Computed values

With RPBE on r2SCAN geometries, we obtain for Os migration by the vacancy mechanism in Mo3Si [Pm-3n] (on Mo's site, paired with a vacancy of Mo) (remark: not checked against measurements; an upper bound; activation energies built on it missed their lab check) a barrier to long-range 3D migration of 2.77 eV and a highest transition-state energy among the impurity hops, referenced to the ground-state impurity–vacancy complex of 2.34 eV.

With RPBE on rescaled r2SCAN geometries, we obtain for an isolated [10-10] wire in vacuum, 0.47 nm in diameter, of trigonal Al<sub>3</sub>Ni<sub>2</sub> [P-3m1, trigonal] (9 atoms per unit cell, composition Al<sub>5</sub>Ni<sub>4</sub>) (remark: this method missed its lab check on elements' work functions; partly reconstructed from the ideal cut) an electron work function of 4.09 eV.

With PBE0-D3(BJ)//ωB97X-D3(BJ), we obtain for the reaction of WH(O)2Cl with H2 to form WH2(O)2 and HCl in the gas phase (remark: the same calculation in ωB97M-V missed its lab check on transition metals' reaction enthalpies) a reaction enthalpy ΔH<sub>r</sub> (298 K) of 140.8 kJ mol⁻¹.

With r2SCAN+rVV10, we obtain for a single quintuple layer of Ga<sub>2</sub>Se<sub>2</sub>Te in the α-In<sub>2</sub>Se<sub>3</sub> type with Se-Ga-Se-Ga-Te atomic sheets from the bottom (optimized from a polar initial structure, lower metal tetrahedrally and upper metal octahedrally coordinated) (remark: not checked against measurements; another form is lower than the polar one) an E<sub>VBM</sub>(Γ) − E<sub>vac</sub> (top side) of -5.221 eV and a conduction band edge at Γ with respect to the vacuum level above the slab of -4.936 eV.

Calculations on an N dangling bond (backed by two Si and one Ga) near the interface of Si3N4 on the polar faces of Al0.25Ga0.75N (1.4 Å into the amorphous Si3N4 from interface 1, the metal face, (0001), of Al0.25Ga0.75N against Si3N4) with HSE (remark: one site in one model; one charge is only metastable; the glass itself may hold the carrier; the carrier is trapped on other atoms nearby; this method missed its lab check) yield an ε(+1/0) − E<sub>VBM</sub>, Al<sub>0.25</sub>Ga<sub>0.75</sub>N of 0.43 eV.

With PBE0-D3(BJ)//ωB97X-D3(BJ), we obtain for the gas-phase dissociative ionization e⁻ + LaCl3(CO) → LaCl2(CO) + Cl⁺ + 2 e⁻ (remark: not checked against measurements) a 0 K thermochemical threshold energy of 17.68 eV.

Calculations on the reaction Co(NO)* → Co* + NO* on Co/Si-terminated CoSi2(110) with rev-vdW-DF2 (remark: this method missed its lab check) yield an activation energy from the adsorbed reactant of 0.35 eV.

Calculations on an N atom (in C2H7NSi; bonded to 2 C and Si; accepting an H bond from O) of the adsorbed product of the step O-H* + O-SiH(NMe2)2* → (O)2SiH(NMe2)* + HNMe2 (earlier: SiH(NMe2)3 binds at O-H and loses NMe2 as HNMe2) on hydroxylated alpha-phase Al<sub>2</sub>O<sub>3</sub> (0001) with 15.3 × 10¹⁴ bridging OH groups per cm² (at a coverage of 0.73/nm²) with PBEsol ΔSCF on r2SCAN+rVV10 geometries (remark: its lab check passed, but had no case like this; the product may have lower forms) yield an E<sub>B</sub>(N 1s) (adsorbate-free surface E<sub>vac</sub> = 0, calibrated to one experimental line) of 402.62 eV.

With r²SCAN, we obtain for the 11 non-hydroxyl O atoms (those within 4 Å of the defect) at interstitial H (charge -1; as a hydroxyl; nearest metals Ga at 2.3 Å, Zn at 2.4 Å, Zn at 2.7 Å, In at 2.8 Å and Ga at 2.8 Å) in amorphous In-Ga-Zn-O (In:Ga:Zn = 1:3:2) (remark: not checked against measurements; a learned potential made the glass; metals trap two of the electrons, and in HSE06 such forms are almost never as stable as charge +1; includes a lasting rearrangement of the glass; without the cell's charged background, about 0.2 eV higher per unit of positive charge) an average initial-state O 1s BE shift vs. the same atoms in the defect-free cell of 0.14 eV.

With HSE06//r2SCAN+rVV10, we obtain for the removal of one surface atom as TiF4(g) on initially clean anatase TiO<sub>2</sub>(001) after substitution of 3.1 O atoms per nm², each by 2 F (cell area 1.28 nm²) (remark: not checked against measurements; an upper bound; the starting surface has a lower form) an E<sub>rem</sub>, lowest value among the sites found, any ligands sourced from the surface of 4.29 eV.

With HSE06 on r2SCAN geometries, we obtain for cubic GaSb [F-43m, cubic] (under uniaxial compression along [100], all other stress components relaxed) (remark: on a coarse k-mesh that may miss the band edges) an E<sub>g</sub> at the highest stress reached with r2SCAN of 0.00 eV.

With GGA-PBEsol, we obtain for the band of the bend of OH bonded to In and Zn (the higher in wavenumber of 2 such; one mode per cell) at the reacting site before the step O-H* + O-SiH2(NEt2)* → (O)2SiH2* + HNEt2 (earlier: SiH2(NEt2)2 binds at O-H and loses NEt2 as HNEt2) on amorphous InGaZnO<sub>4</sub> with 6.9 OH/nm² (simulation cell of 1.2 nm²) (remark: not checked against measurements; one small patch, and a learned potential made the glass) a surface-normal component of the infrared intensity per cell of 0.0 km/mol.

Calculations on an O atom (bonded to 2 In and 2 Ga; 3.24 Å from the defect) at an O vacancy holding one H (charge +1; as H on metal; the missing O was bonded to 3 In and 1 Ga; nearest metals In at 2.1 Å, Ga at 2.2 Å, In at 2.2 Å, In at 2.5 Å and In at 3.4 Å) in amorphous ternary oxide containing indium and gallium in a mole ratio of 3 to 1 with LAK on r2SCAN geometries (remark: such values missed their lab check; a learned potential made the glass) yield a ¹⁷O quadrupole coupling C_Q (eQV_zz/h) of 0.94 MHz.

With r²SCAN, we obtain for an O vacancy near the interface of amorphous HfO2 on amorphous InGa3Zn2O8 (1.4 Å into the amorphous InGa3Zn2O8 from interface 1) (remark: one site in one model; one charge is only metastable; includes a wider rearrangement of the stack; a lower structure may be missing; the same calculation in HSE06 missed its lab check) a trap energy E<sub>T</sub> − E<sub>V</sub> for the +2/+1 transition, with respect to the a-InGa<sub>3</sub>Zn<sub>2</sub>O<sub>8</sub> valence band of 4.71 eV and a trap energy E<sub>T</sub> − E<sub>V</sub> for the +2/0 transition, with respect to the a-InGa<sub>3</sub>Zn<sub>2</sub>O<sub>8</sub> valence band of 3.07 eV.

With r2SCAN+rVV10//rev-vdW-DF2, we obtain for the reaction RhF6* → RhF5* + F* on Rh(111) precovered with 7.9 CO per nm² (1.01 nm² cell) (remark: the same calculation in rev-vdW-DF2 missed its lab check on clean surfaces' barriers; the energy of spin polarization is rev-vdW-DF2's; any barrier to entering the layer is left out; the slab's lower magnetic state isn't used) a saddle-point energy with respect to the gaseous reactant of -3.15 eV.

With RPBE ΔSCF on r2SCAN+rVV10 geometries, we obtain for an F atom (bonded to 3 Ta of the surface; one of 2 alike) of reacted MoF6 (split into F4Mo (on Ta) and 2 × F (on Ta)) on bare θ-TaN(0001), ending in Ta (at a coverage of 1.12/nm²) (remark: its lab check passed, but had no case like this; the surface is metastable, as it has a lower form; other products may be lower) a F 1s binding energy (referenced to the Fermi level, calibrated to one measured line) of 685.75 eV.

Calculations on one F atom on free-standing graphene with a Stone-Thrower-Wales defect with r2SCAN+rVV10 (remark: r2SCAN+rVV10 missed the one such barrier measured; bonds of the sheet break open; the atom probably desorbs more easily than it passes) yield a penetration barrier through the sheet from the landing site of 5.61 eV.

With r²SCAN, we obtain for Mn substituting for Al at the coincidence interface of Al-terminated θ-CuAl<sub>2</sub>(001) with TiN(001) (1 solute per 0.72 nm², 1:4 surface unit cell match, twist angle 0°, TiN strain 0.3% and 0.3%) (remark: this method missed its lab check; an idealized interface, with no sites tried inside the TiN) a Δ(2γ_int) per solute atom in the Rice-Wang model, solute on the CuAl<sub>2</sub> fracture surface (negative = embrittling) of 0.09 eV and a W<sub>sep</sub>(segregated) − W<sub>sep</sub>(clean) per unit area, solute on the CuAl<sub>2</sub> fracture surface of 0.02 J m⁻².

Calculations on an interstitial H atom in amorphous InGaSnZnO of composition In:Ga:Sn:Zn = 2:1:1:2 (sample #6, 145 atoms) with r2SCAN + transition-state theory (remark: a learned potential made the glass; the activation energy is too high, to judge by measurements on In-Ga-Zn oxides) yield an activation energy for defect diffusion (charge +1, 100–400 °C) of 1.49 eV and a log D<sub>0</sub> (base 10, D<sub>0</sub> in cm²/s) from the Arrhenius relation D = D<sub>0</sub> exp(-E<sub>a</sub>/kT), q = +1, 100 to 400 °C of -0.6.

With ωB97X-D3(BJ), we obtain for Ru(CO)<sub>3</sub> + N<sub>2</sub>O → RuO(CO)<sub>3</sub> + N<sub>2</sub> (O transfer, gas phase) (remark: spin-contaminated) an entropy change from separated reactants to the transition state on the singlet potential energy surface at 298 K and 1 bar of -150.8 J/(mol K) and a ΔZPE‡ (singlet, relative to separated reactants) of -5.2 kJ mol⁻¹.

With GGA-PBEsol, we obtain for F solute at the fcc Cu Σ5 (001) twist grain boundary (1 solute atom per 0.64 nm²) (remark: only its sign in r2SCAN was checked against measurements) a change in Griffith work of interfacial separation per solute atom (Rice-Wang, negative if embrittling), solute kept at the site where cleavage finds it of -1.53 eV.

Calculations on the reaction InMe3 → InMe2* + Me* (dissociative adsorption) on Al(111) surface, no adsorbates or surface termination groups (surface supercell of 1.10 nm²) with RPBE//r2SCAN+rVV10 (remark: not checked against measurements) yield a reactant adsorption energy (negative if bound) of 0.18 eV and an energy of reaction, from isolated reactants to product of -0.22 eV.

Calculations on the initially bare GaAs(110) surface at HBr coverage of 4.4 nm⁻² (cell area 1.35 nm²) with r2SCAN+rVV10 yield an avg. Bader partial charge, added Br on 1 Ga of -0.52 e and a mean bonded Br-Ga interatomic distance, added Br attached to 1 Ga of 2.317 Å.

Calculations on a Si dangling bond (backed by two Si and one O) with added H near the interface of Al-doped HfO2/SiO2 on Si(001) (0.6 Å inside the Si from interface 1, where its top (001) surface meets SiO<sub>2</sub>) with r²SCAN (remark: one site in one model; this method missed its lab check) yield a Si-H bond length, charge state 0 of 1.484 Å, a harmonic-approximation Si-H stretch wavenumber ν̃ at q = 0 of 2211 cm⁻¹, an anharmonically corrected Si-H stretching frequency, q = 0 of 2145 cm⁻¹, a harmonic Si–D stretching frequency, charge state 0 of 1591 cm⁻¹ and a Si-D local vibrational mode (LVM) frequency with anharmonic correction, charge state 0 of 1556 cm⁻¹.

With RPBE, we obtain for an ordered alloy with vanadium at a site fraction x = 1/16 on the tungsten sublattice of W [Im-3m, cubic] (uncharged W<sub>15</sub>V ordered cell, symmetry Pm-3m) an average lattice constant a (per host unit cell) of 3.185 Å.

Calculations on the reaction O-H* + In(acac)3 → O-In(acac)2* + Hacac (first ligand exchange) on α-cristobalite SiO<sub>2</sub>(101) with a single-silanol density of 4.9 nm⁻² (simulation cell of area 1.63 nm²) with HSE06-D3(BJ)//r2SCAN+rVV10 (remark: r2SCAN+rVV10 missed its lab check on barriers; a higher saddle may lie on the way) yield an activation energy from the adsorbed state of 0.37 eV, a transition-state energy relative to the separated reactants of -1.21 eV, a back-reaction barrier from the surface-bound products of 0.29 eV and an overall barrier for reaction and desorption, taken as the largest uphill energy difference from any earlier to any later state of 0.90 eV.

With r2SCAN+rVV10, we obtain for the reaction HCl(g) → Cl(surface) + 1/2 H2(g) on AlN(10-10) surface carrying 8.6 adsorbed chlorine atoms per nm², with no adsorbates beforehand (cell area 0.93 nm²) (remark: not checked against measurements; a rebuilt layer, which a real surface needn't reach) a cumulative average reaction energy up to this coverage, starting from zero of -1.02 eV.

Calculations on the initial complex formed between Mo(CH<sub>2</sub>CHCHCH<sub>2</sub>)<sub>2</sub> and SiH<sub>2</sub>Cl<sub>2</sub> in the gas phase before the oxidative-addition step that yields Mo(CH<sub>2</sub>CHCHCH<sub>2</sub>)<sub>2</sub>(SiH<sub>2</sub>Cl)Cl (triplet electronic state) with ωB97X-D3(BJ) yield a length of the Si–Cl bond that is cleaved in the reaction of 2.08 Å, a silicon-chlorine bond order from Mayer analysis for the bond that the reaction breaks of 0.97, a Mo-Si bond distance (bond that forms during the reaction) of 3.36 Å, a Mo–Si Mayer BO (bond made in the reaction) of 0.08, a Mo-Cl bond distance (bond that forms during the reaction) of 2.54 Å and a Mo–Cl Mayer BO (bond made in the reaction) of 0.38.

Calculations on the gas-phase dissociative electron attachment e⁻ + Co(EtCp)(OH) → Co(OH)⁻ + EtCp with B2GP-PLYP-D3(BJ)//ωB97X-D3(BJ) (remark: not checked against measurements) yield a 0 K thermochemical threshold energy of 2.40 eV.

With ωB97M-V/C-PCM//B3LYP-D4, we obtain for aqueous HF attack on the Si-H bond of Si(SiH<sub>3</sub>)F<sub>2</sub>-H, a cluster model of silicon, in the presence of H<sub>3</sub>O⁺ (associative mechanism, 3 additional explicit waters, preformed etchant complex at 1 mol/L) (remark: this method missed its lab check) a ΔG‡(25 °C, largest rise from reactants or any earlier minimum) of 80.1 kJ mol⁻¹ and a log10(k<sub>Eyring</sub>/s⁻¹) per bond at 25 °C with 1 mol/L pre-associated etchant of -1.2.

With LAK + defect scattering theory, we obtain for the C<sub>i</sub>–Va<sub>Sc</sub> complex in cubic Al<sub>2</sub>Sc [Fd-3m, cubic] (remark: not checked against measurements; a host atom left its site as it relaxed; only metastable, as the same atoms are lower as a pair) a Δρ<sub>0</sub>/c in the dilute limit of 55.2 μΩ cm per at.%.

Calculations on the reaction MoOCl4* → MoCl4* + O* on Mo(321) precovered with 5.4 Si per nm² (1.11 nm² cell) with optB88-vdW//rev-vdW-DF2 (remark: the same calculation in rev-vdW-DF2 missed its lab check on clean surfaces' barriers; it may split as it lands; the barrier may be too high, as the path starts above the reactants' lowest state; further bonds break past the saddle) yield an activation energy from the adsorbed reactant of 0.56 eV.